At the r2SCAN level, Nb₆Mo₅Zn in No. 71 shows an unscreened Drude plasma frequency ħω_p of 4.71 eV, a minimum unscreened plasma energy over polarizations of 4.36 eV, a lowest-energy plasmon of 11.78 eV, a plasmonic figure of merit −ε′/ε″ at 633 nm of 0.16, an αs (opaque sample) of 34 % and a T_lum (film thickness 10 nm) of 15 %. At the r2SCAN level, TiRh₃Ga₂ in No. 123 shows an unscreened Drude plasma frequency ħω_p of 4.58 eV, a minimum unscreened plasma energy over polarizations of 4.14 eV, a lowest-energy plasmon of 13.96 eV, an αs (opaque sample) of 44 %, a T_lum (film thickness 10 nm) of 23 % and an energy width ΔE of the hyperbolic window of 0.00 eV. At the r2SCAN level, Li₅Au₆Sn in No. 71 shows an unscreened Drude plasma frequency ħω_p of 5.55 eV, a minimum unscreened plasma energy over polarizations of 4.84 eV, a lowest-energy plasmon of 8.36 eV, a plasmonic figure of merit −ε′/ε″ at 633 nm of 1.0, an αs (opaque sample) of 25 % and a T_lum (film thickness 10 nm) of 22 %. According to r2SCAN, Sc₃Zn₁₁ in No. 71 has an unscreened Drude plasma frequency ħω_p of 4.15 eV, a minimum unscreened plasma energy over polarizations of 3.51 eV, a lowest-energy plasmon of 13.14 eV, a plasmonic figure of merit −ε′/ε″ at 633 nm of 0.39, an αs (opaque sample) of 37 % and a T_lum (film thickness 10 nm) of 30 %. According to r²SCAN+rVV10, BaCu₂BiSb in No. 129 has an unscreened Drude plasma frequency ħω_p of 4.49 eV, a minimum unscreened plasma energy over polarizations of 2.24 eV, a lowest-energy plasmon of 11.95 eV, an αs (opaque sample) of 49 %, a T_lum (film thickness 10 nm) of 30 % and an energy width ΔE of the hyperbolic window of 0.31 eV. At the r2SCAN level, YScInAl in No. 99 shows an unscreened Drude plasma frequency ħω_p of 3.36 eV, a minimum unscreened plasma energy over polarizations of 3.15 eV, a lowest-energy plasmon of 13.23 eV, a plasmonic figure of merit −ε′/ε″ at 633 nm of 0.04, an αs (opaque sample) of 42 % and a T_lum (film thickness 10 nm) of 20 %. At the r2SCAN level, AgAu₂Zn in No. 65 shows an unscreened Drude plasma frequency ħω_p of 7.99 eV, a minimum unscreened plasma energy over polarizations of 7.51 eV, a plasmonic figure of merit −ε′/ε″ at 633 nm of 2.3, an αs (opaque sample) of 19 %, a T_lum (film thickness 10 nm) of 42 % and an energy width ΔE of the hyperbolic window of 0.00 eV. At the r2SCAN level, PdAg₂Au₈ in No. 12 shows an unscreened Drude plasma frequency ħω_p of 7.32 eV, a minimum unscreened plasma energy over polarizations of 7.06 eV, a plasmonic figure of merit −ε′/ε″ at 633 nm of 1.0, an αs (opaque sample) of 26 %, a T_lum (film thickness 10 nm) of 41 % and an energy width ΔE of the hyperbolic window of 0.00 eV. At the r2SCAN level, Zr2Co3Si4 in Cmce shows an unscreened Drude plasma frequency ħω_p of 2.93 eV, a minimum unscreened plasma energy over polarizations of 2.38 eV, a lowest-energy plasmon of 19.83 eV, an αs (opaque sample) of 48 %, a T_lum (film thickness 10 nm) of 29 % and an energy width ΔE of the hyperbolic window of 0.00 eV. According to r2SCAN, Be₄B in No. 129 has an unscreened Drude plasma frequency ħω_p of 6.55 eV, a minimum unscreened plasma energy over polarizations of 4.46 eV, an αs (opaque sample) of 43 %, a T_lum (film thickness 10 nm) of 48 %, an energy width ΔE of the hyperbolic window of 0.61 eV and a mean imaginary dielectric constant ε₂ due to interband transitions at wavelengths of 800 to 2500 nm of 5.0. At the r2SCAN level, SrRu₂Ge₂ in No. 139 shows an unscreened Drude plasma frequency ħω_p of 2.86 eV, a minimum unscreened plasma energy over polarizations of 2.70 eV, a lowest-energy plasmon of 15.41 eV, an αs (opaque sample) of 53 %, a T_lum (film thickness 10 nm) of 34 % and an energy width ΔE of the hyperbolic window of 0.00 eV. At the r²SCAN+rVV10 level, Ge₅SbTe₄ in No. 139 shows an unscreened Drude plasma frequency ħω_p of 3.88 eV, a minimum unscreened plasma energy over polarizations of 3.04 eV, a lowest-energy plasmon of 5.69 eV, a plasmonic figure of merit −ε′/ε″ at 633 nm of 1.1, an αs (opaque sample) of 20 % and a T_lum (film thickness 10 nm) of 10 %. At the r2SCAN level, Pd4Cu2Zn3 in P-3m1 shows an unscreened Drude plasma frequency ħω_p of 6.04 eV, a minimum unscreened plasma energy over polarizations of 5.02 eV, a plasmonic figure of merit −ε′/ε″ at 633 nm of 0.77, an αs (opaque sample) of 31 %, a T_lum (film thickness 10 nm) of 30 % and an energy width ΔE of the hyperbolic window of 0.00 eV. At the r2SCAN level, HfNbAu in P4/nmm shows an unscreened Drude plasma frequency ħω_p of 4.69 eV, a minimum unscreened plasma energy over polarizations of 3.71 eV, a lowest-energy plasmon of 12.21 eV, an αs (opaque sample) of 45 %, a T_lum (film thickness 10 nm) of 22 % and an energy width ΔE of the hyperbolic window of 0.00 eV. According to r2SCAN, Sc2AsTe in R-3m has an unscreened Drude plasma frequency ħω_p of 3.74 eV, a minimum unscreened plasma energy over polarizations of 2.59 eV, a lowest-energy plasmon of 1.13 eV, a width Δ(ħω) of the transparency band above the plasmon of 0.00 eV, an αs (opaque sample) of 61 % and a T_lum (film thickness 10 nm) of 46 %. At the r2SCAN level, Mn₅Ru₃ in No. 65 shows an unscreened Drude plasma frequency ħω_p of 3.62 eV, a minimum unscreened plasma energy over polarizations of 3.31 eV, a lowest-energy plasmon of 10.55 eV, an αs (opaque sample) of 37 %, a T_lum (film thickness 10 nm) of 12 % and an energy width ΔE of the hyperbolic window of 0.00 eV. According to r2SCAN, NiGaS₂ in No. 160 has an unscreened Drude plasma frequency ħω_p of 3.19 eV, a minimum unscreened plasma energy over polarizations of 1.91 eV, a lowest-energy plasmon of 1.51 eV, a width Δ(ħω) of the transparency band above the plasmon of 0.00 eV, an αs (opaque sample) of 62 % and a T_lum (film thickness 10 nm) of 57 %. At the r2SCAN level, La₂NiPdGe₂ in No. 187 shows an unscreened Drude plasma frequency ħω_p of 4.05 eV, a minimum unscreened plasma energy over polarizations of 1.96 eV, a lowest-energy plasmon of 12.86 eV, a plasmonic figure of merit −ε′/ε″ at 633 nm of 0.28, an αs (opaque sample) of 43 % and a T_lum (film thickness 10 nm) of 44 %. At the r2SCAN level, TmCu₄Al₈ in No. 139 shows an unscreened Drude plasma frequency ħω_p of 4.48 eV, a minimum unscreened plasma energy over polarizations of 4.42 eV, a lowest-energy plasmon of 16.45 eV, a plasmonic figure of merit −ε′/ε″ at 633 nm of 0.13, an αs (opaque sample) of 32 % and a T_lum (film thickness 10 nm) of 12 %. According to r2SCAN, CaAu₄ZnIn₂ in No. 166 has an unscreened Drude plasma frequency ħω_p of 6.39 eV, a minimum unscreened plasma energy over polarizations of 4.76 eV, a lowest-energy plasmon of 10.84 eV, a plasmonic figure of merit −ε′/ε″ at 633 nm of 0.52, an αs (opaque sample) of 26 % and a T_lum (film thickness 10 nm) of 18 %. At the r2SCAN level, ThZn₃Ga in No. 107 shows an unscreened Drude plasma frequency ħω_p of 4.64 eV, a minimum unscreened plasma energy over polarizations of 4.47 eV, a lowest-energy plasmon of 13.91 eV, a plasmonic figure of merit −ε′/ε″ at 633 nm of 0.03, an αs (opaque sample) of 41 % and a T_lum (film thickness 10 nm) of 19 %. At the r2SCAN level, ThCo₂Ge₂ in No. 139 shows an unscreened Drude plasma frequency ħω_p of 4.37 eV, a minimum unscreened plasma energy over polarizations of 3.89 eV, a lowest-energy plasmon of 16.41 eV, an αs (opaque sample) of 52 %, a T_lum (film thickness 10 nm) of 31 % and an energy width ΔE of the hyperbolic window of 0.00 eV. At the r2SCAN level, Ta2VRh9 in P4/mmm shows an unscreened Drude plasma frequency ħω_p of 5.21 eV, a minimum unscreened plasma energy over polarizations of 4.88 eV, a lowest-energy plasmon of 9.80 eV, an αs (opaque sample) of 35 %, a T_lum (film thickness 10 nm) of 9 % and an energy width ΔE of the hyperbolic window of 0.00 eV. At the r2SCAN level, MoCrNiRu in No. 47 shows an unscreened Drude plasma frequency ħω_p of 4.86 eV, a minimum unscreened plasma energy over polarizations of 3.87 eV, a lowest-energy plasmon of 9.91 eV, a plasmonic figure of merit −ε′/ε″ at 633 nm of 0.13, an αs (opaque sample) of 31 % and a T_lum (film thickness 10 nm) of 10 %. According to r2SCAN, Pt₄Cu₃ in No. 146 has an unscreened Drude plasma frequency ħω_p of 2.99 eV, a minimum unscreened plasma energy over polarizations of 2.70 eV, a plasmonic figure of merit −ε′/ε″ at 633 nm of 0.65, an αs (opaque sample) of 29 %, a T_lum (film thickness 10 nm) of 19 % and an energy width ΔE of the hyperbolic window of 0.00 eV. At the r2SCAN level, BaMg5 in P6/mmm shows an unscreened Drude plasma frequency ħω_p of 4.38 eV, a minimum unscreened plasma energy over polarizations of 4.13 eV, a lowest-energy plasmon of 9.43 eV, a plasmonic figure of merit −ε′/ε″ at 633 nm of 0.99, an αs (opaque sample) of 29 % and a T_lum (film thickness 10 nm) of 27 %. According to r²SCAN+rVV10, PtRh₃Se₈ in No. 12 has an unscreened Drude plasma frequency ħω_p of 4.05 eV, a minimum unscreened plasma energy over polarizations of 3.35 eV, a lowest-energy plasmon of 21.54 eV, an αs (opaque sample) of 46 %, a T_lum (film thickness 10 nm) of 25 % and an energy width ΔE of the hyperbolic window of 0.00 eV. At the r2SCAN level, CoNi₂ in No. 63 shows an unscreened Drude plasma frequency ħω_p of 6.88 eV, a minimum unscreened plasma energy over polarizations of 6.77 eV, a lowest-energy plasmon of 11.65 eV, a plasmonic figure of merit −ε′/ε″ at 633 nm of 0.44, an αs (opaque sample) of 28 % and a T_lum (film thickness 10 nm) of 17 %. According to r2SCAN, Ca2Ir4ZnGa3 in P-4m2 has an unscreened Drude plasma frequency ħω_p of 3.49 eV, a minimum unscreened plasma energy over polarizations of 2.43 eV, a lowest-energy plasmon of 14.08 eV, a plasmonic figure of merit −ε′/ε″ at 633 nm of 0.17, an αs (opaque sample) of 40 % and a T_lum (film thickness 10 nm) of 22 %. At the r2SCAN level, Mg₂In₂Sn₃ in No. 65 shows an unscreened Drude plasma frequency ħω_p of 7.66 eV, a minimum unscreened plasma energy over polarizations of 6.49 eV, a lowest-energy plasmon of 12.31 eV, a plasmonic figure of merit −ε′/ε″ at 633 nm of 1.5, an αs (opaque sample) of 14 % and a T_lum (film thickness 10 nm) of 13 %. At the r2SCAN level, Ba₂Al₇Sn in No. 115 shows an unscreened Drude plasma frequency ħω_p of 4.57 eV, a minimum unscreened plasma energy over polarizations of 1.79 eV, a lowest-energy plasmon of 11.96 eV, an αs (opaque sample) of 38 %, a T_lum (film thickness 10 nm) of 14 % and an energy width ΔE of the hyperbolic window of 0.13 eV. At the r2SCAN level, TaNb2W in P4/mmm shows an unscreened Drude plasma frequency ħω_p of 8.15 eV, a minimum unscreened plasma energy over polarizations of 7.97 eV, a lowest-energy plasmon of 11.84 eV, a plasmonic figure of merit −ε′/ε″ at 633 nm of 0.02, an αs (opaque sample) of 34 % and a T_lum (film thickness 10 nm) of 21 %.